When ordered WSe₁.₅Te₀.₅ (space group P3m1, no. 156) is calculated with GW (G0W0@PBE) (remark: doubtful), the computed direct band gap is 1.179 eV.